First-principles data

## tetragonal SnNi$_{2}$Hf$_{2}$ in P4/mbm
r²SCAN results
remark: not checked against measurements; the lattice has imaginary phonons at 295 K in one or more functionals
Sharvin conductance per unit area through the (001) plane: 0.701 ×10¹⁵ S/m²
Sharvin conductance per unit area through the (100) plane: 0.257 ×10¹⁵ S/m²
Sharvin conductance per unit area through the (110) plane: 0.247 ×10¹⁵ S/m²
Sharvin conductance per unit area through the (101) plane: 0.648 ×10¹⁵ S/m²
Sharvin conductance per unit area through the (111) plane: 0.607 ×10¹⁵ S/m²
orientation-averaged ballistic conductance per unit area: 0.440 ×10¹⁵ S/m²

## HfSb2 in Pnnm, r2SCAN structure, axes c < a < b
r²SCAN results
Sharvin conductance per unit area through the (111) plane: 0.0908 ×10¹⁵ S/m²

## cubic In$_{3}$Mg in Pm$\bar{3}$m
RPBE results
remark: not checked against measurements
Sharvin conductance per unit area through the (001) plane: 0.755 ×10¹⁵ S/m²
Sharvin conductance per unit area through the (110) plane: 0.770 ×10¹⁵ S/m²
Sharvin conductance per unit area through the (111) plane: 0.760 ×10¹⁵ S/m²
orientation-averaged ballistic conductance per unit area: 0.762 ×10¹⁵ S/m²

## rhombohedral AuNi$_{3}$Si$_{6}$ in R$\bar{3}$m, r2SCAN structure
r²SCAN results
Sharvin conductance per unit area through the (0001) plane: 0.229 ×10¹⁵ S/m²
Sharvin conductance per unit area through the (10$\bar{1}$0) plane: 0.521 ×10¹⁵ S/m²
Sharvin conductance per unit area through the (11$\bar{2}$0) plane: 0.497 ×10¹⁵ S/m²
Sharvin conductance per unit area through the (10$\bar{1}$1) plane: 0.519 ×10¹⁵ S/m²

## Heusler AlVNi$_{2}$
LAK results
remark: not checked against measurements; the lattice has imaginary phonons at 295 K in one or more functionals
Sharvin conductance per unit area through the (001) plane: 0.641 ×10¹⁵ S/m²
Sharvin conductance per unit area through the (110) plane: 0.670 ×10¹⁵ S/m²
Sharvin conductance per unit area through the (111) plane: 0.698 ×10¹⁵ S/m²
orientation-averaged ballistic conductance per unit area: 0.673 ×10¹⁵ S/m²

## orthorhombic NiAl$_{3}$ in Pnma
r²SCAN + spin-orbit coupling results
remark: not checked against measurements
Sharvin conductance per unit area through the (001) plane: 0.479 ×10¹⁵ S/m²
Sharvin conductance per unit area through the (100) plane: 0.429 ×10¹⁵ S/m²
Sharvin conductance per unit area through the (010) plane: 0.541 ×10¹⁵ S/m²
Sharvin conductance per unit area through the (110) plane: 0.495 ×10¹⁵ S/m²
Sharvin conductance per unit area through the (101) plane: 0.461 ×10¹⁵ S/m²
Sharvin conductance per unit area through the (011) plane: 0.493 ×10¹⁵ S/m²

## orthorhombic Sn$_{2}$Al$_{2}$Sr$_{3}$ in Immm, r2SCAN structure, axes a < b < c
r²SCAN + spin-orbit coupling results
Sharvin conductance per unit area through the (001) plane: 0.0542 ×10¹⁵ S/m²
Sharvin conductance per unit area through the (100) plane: 0.213 ×10¹⁵ S/m²
Sharvin conductance per unit area through the (010) plane: 0.178 ×10¹⁵ S/m²
Sharvin conductance per unit area through the (110) plane: 0.205 ×10¹⁵ S/m²
Sharvin conductance per unit area through the (101) plane: 0.208 ×10¹⁵ S/m²
Sharvin conductance per unit area through the (011) plane: 0.174 ×10¹⁵ S/m²

## tetragonal AlZr$_{2}$ in I4/mcm
GGA-PBEsol results
remark: not checked against measurements
Sharvin conductance per unit area through the (001) plane: 0.698 ×10¹⁵ S/m²
Sharvin conductance per unit area through the (100) plane: 0.538 ×10¹⁵ S/m²
Sharvin conductance per unit area through the (110) plane: 0.542 ×10¹⁵ S/m²
Sharvin conductance per unit area through the (101) plane: 0.685 ×10¹⁵ S/m²
Sharvin conductance per unit area through the (111) plane: 0.657 ×10¹⁵ S/m²
orientation-averaged ballistic conductance per unit area: 0.620 ×10¹⁵ S/m²

## hexagonal Cd$_{3}$Sc in P6$_{3}$/mmc, r2SCAN structure
LAK results
Sharvin conductance per unit area through the (0001) plane: 0.533 ×10¹⁵ S/m²
Sharvin conductance per unit area through the (10$\bar{1}$0) plane: 0.490 ×10¹⁵ S/m²
Sharvin conductance per unit area through the (11$\bar{2}$0) plane: 0.499 ×10¹⁵ S/m²
Sharvin conductance per unit area through the (10$\bar{1}$1) plane: 0.528 ×10¹⁵ S/m²

## LaNi2In in Pmma, r2SCAN structure, axes b < a < c
r²SCAN results
Sharvin conductance per unit area through the (001) plane: 0.374 ×10¹⁵ S/m²
Sharvin conductance per unit area through the (100) plane: 0.454 ×10¹⁵ S/m²
Sharvin conductance per unit area through the (010) plane: 0.442 ×10¹⁵ S/m²
Sharvin conductance per unit area through the (110) plane: 0.451 ×10¹⁵ S/m²
Sharvin conductance per unit area through the (101) plane: 0.411 ×10¹⁵ S/m²
Sharvin conductance per unit area through the (011) plane: 0.450 ×10¹⁵ S/m²

## orthorhombic SnIrY in Pnma, r2SCAN structure, axes b < a < c
GGA-PBEsol results
Sharvin conductance per unit area through the (001) plane: 0.300 ×10¹⁵ S/m²
Sharvin conductance per unit area through the (100) plane: 0.500 ×10¹⁵ S/m²
Sharvin conductance per unit area through the (010) plane: 0.453 ×10¹⁵ S/m²
Sharvin conductance per unit area through the (110) plane: 0.490 ×10¹⁵ S/m²
Sharvin conductance per unit area through the (101) plane: 0.452 ×10¹⁵ S/m²
Sharvin conductance per unit area through the (011) plane: 0.424 ×10¹⁵ S/m²

## cubic Pb$_{3}$Na in Pm$\bar{3}$m, r2SCAN structure
LAK results
Sharvin conductance per unit area through the (001) plane: 0.682 ×10¹⁵ S/m²
Sharvin conductance per unit area through the (110) plane: 0.737 ×10¹⁵ S/m²
Sharvin conductance per unit area through the (111) plane: 0.751 ×10¹⁵ S/m²

## orthorhombic Rh$_{3}$Li in Imm2, r2SCAN structure, axes a < c < b
LAK results
Sharvin conductance per unit area through the (001) plane: 1.06 ×10¹⁵ S/m²
Sharvin conductance per unit area through the (100) plane: 1.40 ×10¹⁵ S/m²
Sharvin conductance per unit area through the (010) plane: 0.766 ×10¹⁵ S/m²
Sharvin conductance per unit area through the (110) plane: 1.38 ×10¹⁵ S/m²
Sharvin conductance per unit area through the (101) plane: 1.33 ×10¹⁵ S/m²
Sharvin conductance per unit area through the (011) plane: 1.04 ×10¹⁵ S/m²

## InTe in Fm-3m, r2SCAN structure
LAK results
remark: without dispersion, so weakly bound layers or chains may lie too far apart
Sharvin conductance per unit area through the (001) plane: 0.552 ×10¹⁵ S/m²
Sharvin conductance per unit area through the (110) plane: 0.619 ×10¹⁵ S/m²
Sharvin conductance per unit area through the (111) plane: 0.639 ×10¹⁵ S/m²

## Ti2Pd3 in Cmcm, r2SCAN structure, axes c < b < a
r²SCAN + spin-orbit coupling results
Sharvin conductance per unit area through the (001) plane: 0.475 ×10¹⁵ S/m²
Sharvin conductance per unit area through the (100) plane: 0.372 ×10¹⁵ S/m²
Sharvin conductance per unit area through the (010) plane: 0.456 ×10¹⁵ S/m²
Sharvin conductance per unit area through the (110) plane: 0.451 ×10¹⁵ S/m²
Sharvin conductance per unit area through the (101) plane: 0.473 ×10¹⁵ S/m²
Sharvin conductance per unit area through the (011) plane: 0.476 ×10¹⁵ S/m²

## LaAlSi2 in P-3m1, r2SCAN structure
HSE06 results
Sharvin conductance per unit area through the (0001) plane: 0.118 ×10¹⁵ S/m²
Sharvin conductance per unit area through the (10$\bar{1}$0) plane: 0.363 ×10¹⁵ S/m²
Sharvin conductance per unit area through the (11$\bar{2}$0) plane: 0.371 ×10¹⁵ S/m²
Sharvin conductance per unit area through the (10$\bar{1}$1) plane: 0.343 ×10¹⁵ S/m²